{"formula": "TaNb₂WO₈", "sg": "P1̄, No. 2", "xc": "r²SCAN", "remark": "doubtful: the cell and its end members may not have kept one structure", "mixing energy relative to Nb₃WO₈ and Ta₃WO₈ in the C2/m structure [meV atom⁻¹]": -0.240}